With DFT-PBEsol, we obtain for Ta2Nb2W4BC3 (space group Cm, monoclinic) a bulk modulus of 282 GPa.
Calculations on BeHgGeTe4 (space group I-4, tetragonal) with DFT-PBEsol yield a bulk modulus of 35 GPa.
Calculations on Mg2Zn2SnSiO8 (space group C2/m, monoclinic) with SevenNet-l3i5 (machine-learned potential) yield a bulk modulus of 153 GPa.
Calculations on In3AsSb2 (space group P3m1) with PET-OMAD-S (machine-learned potential) yield a bulk modulus of 45 GPa.
With DFT (LDA), we obtain for CdZn3TeSSe2 (space group Amm2, orthorhombic) a bulk modulus of 62 GPa.
Calculations on lanthanum oxide (La2O) (space group P63mc, hexagonal) with MACE-MPA-0 (machine-learned potential) yield a bulk modulus of 50 GPa.
Calculations on Zr2CrN (space group R-3m) with DFT-HSE06 yield a bulk modulus of 117 GPa.
With DFT-PBEsol, we obtain for titanium gallium nitride (Ti2Ga3N5) (space group Imm2, orthorhombic) a bulk modulus of 189 GPa.
Calculations on the Sr-Sc-In-Ga compound Sr2Sc2InGa (space group Imma, orthorhombic) with DFT-PBEsol yield a bulk modulus of 37 GPa.
With DFT-HSE06, we obtain for CsHHfF6 (space group P1) a bulk modulus of 5 GPa.
Calculations on lithium magnesium zinc arsenide (Li4MgZn3As4) (space group P-43m, cubic) with PET-MAD-S 1.6 (machine-learned potential) yield a bulk modulus of 55 GPa.
Calculations on the Cr-W-Cu-Al compound Cr3WCu4Al4 (space group I4mm, tetragonal) with MACE-MPA-0 (machine-learned potential) yield a bulk modulus of 168 GPa.
Calculations on the Hf-Ga-Al compound HfGaAl2 (space group P4/mmm, tetragonal) with DFT-HSE06 yield a bulk modulus of 105 GPa.
Calculations on rhodium palladium arsenide (RhPdAs) (space group F-43m, cubic) with DFT-PBEsol yield a bulk modulus of 188 GPa.
With DFT-PBEsol, we obtain for ordered Ta2.5Nb1.5Pt (space group Amm2, orthorhombic) a bulk modulus of 215 GPa.
With DFT-PBEsol, we obtain for tin silicide (Sn3Si4) (space group R-3m, rhombohedral) a bulk modulus of 64 GPa.
With DFT-PBEsol, we obtain for NaLuTe2 (space group R-3m) a bulk modulus of 33 GPa.
Calculations on hafnium molybdenum germanide (HfMoGe4) (space group C2/m, monoclinic) with PET-OMat-S (machine-learned potential) yield a bulk modulus of 124 GPa.
With MACE-MPA-0 (machine-learned potential), we obtain for europium palladium copper phosphide (Eu2PdCuP2) (space group P-6m2, hexagonal) a bulk modulus of 73 GPa.
With GFN1-xTB (tight binding), we obtain for Ga5As4Sb (space group I-4m2) a bulk modulus of 56 GPa.
Calculations on the Sr-Cu-Sn compound SrCuSn (space group P63/mmc, hexagonal) with PET-OMAD-S (machine-learned potential) yield a bulk modulus of 42 GPa.
Calculations on platinum nickel palladium silicide (Pt4Ni3PdSi4) (space group I-42m, tetragonal) with PET-OMat-S (machine-learned potential) yield a bulk modulus of 202 GPa.
Calculations on the Hf-Au-Ga compound HfAuGa (space group F-43m, cubic) with PET-OMat-S (machine-learned potential) yield a bulk modulus of 123 GPa.
With PET-OMat-S+D3(BJ) (machine-learned potential), we obtain for Ba4Li3AgAs4 (space group Imm2) a bulk modulus of 42 GPa.